DFT results

| Formula | System | Functional | Barrier to molecular transport through the crystal [RT] | log10 of the Henry coefficient in mmol g⁻¹ bar⁻¹ |
|---|---|---|---|---|
| SiO2 (ATO, 355 K, 4 bar) | pure Xe | VASP (PBE-TS) | 0.726 | 1.45 |